Calculated properties

Zn5MgS6 [#8], neutral sulfur vacancy defect (VS) (site 1 of 6), 36-atom supercell
functional: DFT (PBE)
mean radial displacement of the defect's first coordination shell (positive outward): -0.218 angstrom
largest displacement magnitude among host-lattice atoms: 0.560 angstrom

AlInPSb [#25], neutral antimony vacancy defect (VSb), 32-atom supercell
functional: DFT (PBE)
mean radial displacement of the defect's first coordination shell (positive outward): -0.173 angstrom
largest displacement magnitude among host-lattice atoms: 0.617 angstrom

BaSrHf2O6 [Cmmm], neutral Hf vacancy, 30-atom cell
functional: r2SCAN meta-GGA
mean radial displacement of the defect's first coordination shell (positive outward): 0.113 angstrom
largest displacement magnitude among host-lattice atoms: 0.495 angstrom

Ti2GeSi3 [C2], neutral Si vacancy (next to 2 Ge, 3 Si and 5 Ti), 36-atom cell
functional: DFT (PBEsol)
mean radial displacement of the defect's first coordination shell (positive outward): -0.030 angstrom
largest displacement magnitude among host-lattice atoms: 0.113 angstrom

W2SeTe3 [#156], neutral tellurium antisite on the selenium site (TeSe), 24-atom supercell
functional: rev-vdW-DF2
mean radial displacement of the defect's first coordination shell (positive outward): 0.058 angstrom
largest displacement magnitude among host-lattice atoms: 0.058 angstrom

InGaNAs [P3m1], neutral As vacancy, 36-atom cell
functional: r2SCAN meta-GGA
mean radial displacement of the defect's first coordination shell (positive outward): -0.137 angstrom
largest displacement magnitude among host-lattice atoms: 0.322 angstrom

PtSTe [#156], neutral platinum antisite on the sulfur site (PtS), 27-atom supercell
functional: PBE+D3(BJ)
mean radial displacement of the defect's first coordination shell (positive outward): 0.048 angstrom
largest displacement magnitude among host-lattice atoms: 0.181 angstrom

AlGaInN3 [#156], neutral gallium antisite on the aluminum site (GaAl) (site 1 of 2), 36-atom supercell
functional: DFT (PBE)
mean radial displacement of the defect's first coordination shell (positive outward): 0.059 angstrom
largest displacement magnitude among host-lattice atoms: 0.059 angstrom

AgP2 [P21/c], neutral P vacancy (5-fold site), 24-atom cell
functional: DFT (PBE)
mean radial displacement of the defect's first coordination shell (positive outward): 0.119 angstrom
largest displacement magnitude among host-lattice atoms: 0.403 angstrom

In2GaAlAs2P2 [P1], neutral In vacancy (site 3 of 4), 32-atom cell
functional: DFT (PBEsol)
mean radial displacement of the defect's first coordination shell (positive outward): -0.512 angstrom
largest displacement magnitude among host-lattice atoms: 0.701 angstrom

B20 iron monosilicide, neutral iron vacancy defect (VFe), 32-atom supercell
functional: DFT (PBE)
mean radial displacement of the defect's first coordination shell (positive outward): -0.040 angstrom
largest displacement magnitude among host-lattice atoms: 0.216 angstrom

gamma-GaSe [R3m], neutral Ga-on-Se antisite (site 1 of 2), 28-atom cell
functional: PBE+D3(BJ)
mean radial displacement of the defect's first coordination shell (positive outward): 0.112 angstrom
largest displacement magnitude among host-lattice atoms: 0.164 angstrom

MgZnO2 [R-3m], neutral Zn vacancy, under -1.5% of biaxial strain in the (0001) plane ({111} on the underlying cubic axes), 28-atom cell
functional: DFT (PBEsol)
mean radial displacement of the defect's first coordination shell (positive outward): 0.125 angstrom
largest displacement magnitude among host-lattice atoms: 0.130 angstrom

Sn2S2SeTe [#156], neutral selenium vacancy defect (VSe), 24-atom supercell
functional: PBE+D3(BJ)
mean radial displacement of the defect's first coordination shell (positive outward): 0.012 angstrom
largest displacement magnitude among host-lattice atoms: 0.592 angstrom

Mg2Cs2Br3I3 [#187], neutral magnesium vacancy defect (VMg), 30-atom supercell
functional: DFT (PBEsol)
mean radial displacement of the defect's first coordination shell (positive outward): 0.089 angstrom
largest displacement magnitude among host-lattice atoms: 0.470 angstrom

SnGe3 [P3m1], neutral Sn-on-Ge antisite (site 2 of 6), 32-atom cell
functional: DFT (PBE)
mean radial displacement of the defect's first coordination shell (positive outward): 0.109 angstrom
largest displacement magnitude among host-lattice atoms: 0.114 angstrom

LiInO [#123], neutral oxygen vacancy defect (VO), biaxially strained by -1.5% in the (001) plane (ordered-cell indices), supercell of 24 atoms
functional: DFT (PBEsol)
mean radial displacement of the defect's first coordination shell (positive outward): 0.155 angstrom
largest displacement magnitude among host-lattice atoms: 0.186 angstrom

BaAg2O2 [I41/amd], neutral Ag vacancy, 30-atom cell
functional: r2SCAN meta-GGA
mean radial displacement of the defect's first coordination shell (positive outward): 0.220 angstrom
largest displacement magnitude among host-lattice atoms: 0.247 angstrom

In4AuPt [#166], neutral gold vacancy defect (VAu), 24-atom supercell
functional: DFT (PBEsol)
mean radial displacement of the defect's first coordination shell (positive outward): -0.115 angstrom
largest displacement magnitude among host-lattice atoms: 0.158 angstrom

Al2YLaO6 [#155], neutral lanthanum vacancy defect (VLa), 40-atom supercell
functional: DFT (PBEsol)
mean radial displacement of the defect's first coordination shell (positive outward): 0.075 angstrom
largest displacement magnitude among host-lattice atoms: 0.097 angstrom

Ta3B4 [#71], neutral boron vacancy defect (VB) (9-fold site), 35-atom supercell
functional: r2SCAN meta-GGA
mean radial displacement of the defect's first coordination shell (positive outward): 0.004 angstrom
largest displacement magnitude among host-lattice atoms: 0.040 angstrom

ScInN2 [C2/m], neutral Sc vacancy, 32-atom cell
functional: DFT (PBEsol)
mean radial displacement of the defect's first coordination shell (positive outward): 0.185 angstrom
largest displacement magnitude among host-lattice atoms: 0.215 angstrom

NbTaN [#156], neutral nitrogen vacancy defect (VN), 27-atom supercell
functional: DFT (PBEsol)
mean radial displacement of the defect's first coordination shell (positive outward): 0.014 angstrom
largest displacement magnitude among host-lattice atoms: 0.040 angstrom

AlGaIn2As4 [#111], neutral indium vacancy defect (VIn), 32-atom supercell
functional: DFT (PBE)
mean radial displacement of the defect's first coordination shell (positive outward): -0.279 angstrom
largest displacement magnitude among host-lattice atoms: 0.338 angstrom

In4CdMgO8 [#216], neutral oxygen vacancy defect (VO) (next to 3 In and 1 Mg), 28-atom supercell
functional: DFT (PBEsol)
mean radial displacement of the defect's first coordination shell (positive outward): 0.062 angstrom
largest displacement magnitude among host-lattice atoms: 0.407 angstrom

Sn5GeSi4 [#8], neutral silicon vacancy defect (VSi) (next to 3 Ge and 1 Sn), 30-atom supercell
functional: DFT (PBEsol)
mean radial displacement of the defect's first coordination shell (positive outward): -0.453 angstrom
largest displacement magnitude among host-lattice atoms: 1.941 angstrom

Ga4As3P [#215], neutral arsenic vacancy defect (VAs), 32-atom supercell
functional: DFT (PBE)
mean radial displacement of the defect's first coordination shell (positive outward): -0.231 angstrom
largest displacement magnitude among host-lattice atoms: 0.246 angstrom

hexagonal LiO [P63/mmc], neutral Li vacancy (site 2 of 2), 32-atom cell
functional: DFT (PBE)
mean radial displacement of the defect's first coordination shell (positive outward): 0.015 angstrom
largest displacement magnitude among host-lattice atoms: 0.101 angstrom

Cu2Ni [#71], neutral nickel vacancy defect (VNi), 27-atom supercell
functional: r2SCAN meta-GGA
mean radial displacement of the defect's first coordination shell (positive outward): -0.014 angstrom
largest displacement magnitude among host-lattice atoms: 0.024 angstrom

Al2Se2ClBr [#25], neutral selenium antisite on the chlorine site (SeCl), biaxially strained by -1.2% in the (001) plane (ordered-cell indices), supercell of 24 atoms
functional: PBE+D3(BJ)
mean radial displacement of the defect's first coordination shell (positive outward): -0.118 angstrom
largest displacement magnitude among host-lattice atoms: 0.126 angstrom

MoRuNbTi [#216], neutral titanium antisite on the molybdenum site (TiMo), 32-atom supercell
functional: DFT (PBEsol)
mean radial displacement of the defect's first coordination shell (positive outward): 0.005 angstrom
largest displacement magnitude among host-lattice atoms: 0.025 angstrom

Al3MgB8 [#191], neutral aluminum vacancy defect (VAl) (site 2 of 2), 48-atom supercell
functional: DFT (PBE)
mean radial displacement of the defect's first coordination shell (positive outward): -0.014 angstrom
largest displacement magnitude among host-lattice atoms: 0.113 angstrom